## Ag3TeS (P-1, triclinic)
r2SCAN results
volume: 23 Å³ per atom

## Ti4CSe5 (C2/m, monoclinic)
r2SCAN results
resistivity times mean free path along worst axis: 99.0 ×10⁻¹⁶ Ω m²

## ScTlPo2 (R-3m, rhombohedral)
r2SCAN+rVV10 results
interband ε2 (0.5 eV): 0.01
interband ε2 (0.75 eV): 0.10
interband ε2 (1 eV): 0.31
interband ε2 (1.25 eV): 0.67
interband ε2 (1.5 eV): 4.5
interband ε2 (2 eV): 9.1

## Y3Mg3IrCuAg (P-6, hexagonal)
r2SCAN results
formation energy: -0.4 eV per atom

## LiBeInBr4 (P21/m)
r2SCAN+rVV10 results
volume: 27 Å³ per atom

## Ba2SrNbO6 (C2/m)
r2SCAN results
calculated band gap: 0.0 eV

## SmCoB5O10 (P2_1/c, monoclinic)
r2SCAN+U results
shear modulus: 76.7 GPa
Young's modulus: 199 GPa
Poisson ratio: 0.30
density: 4.56 g/cm³
hydrostatic bulk modulus: 160 GPa
universal anisotropy index: 0.77

## MnCo2NiGa4 (R-3m)
r2SCAN results
mean Bader basin volume (Mn): 11.5 Å³
mean Bader basin volume (Co): 12.6 Å³
mean Bader basin volume (Ni): 12.2 Å³
mean Bader basin volume (Ga): 12.6 Å³